We ran LDA on SnGeSe2 [Pmn2_1, no. 31] ((010) biaxial strain, ε∥ = +3.6%, ε⊥ = 0) and found that its strain-induced change in total energy is 18.19 meV/atom and its avg. in-plane stress (+ = tension) is 3.073 GPa.